interstitial O at the Σ27 35.4° asymmetric GB (1 -4 1)/(-11 -4 5) in fcc Rh, ML-potential energy ranking 104 of 146 (1 = lowest energy), solute loading 1.09 atoms per nm² | r2SCAN | shortest O-Rh distance: 1.97 Å | Bader charge of the O solute: -0.87 e | Voronoi volume of the O solute: 11.2 Å³